CdPb₃SeTe₃ (Pmmm) | PW91 | calculated VBM–CBM gap: 0.0 eV
211 MAX phase AlNb₂C (101̄0), 8.0-Å-thick slab | r²SCAN | work function: 4.2 eV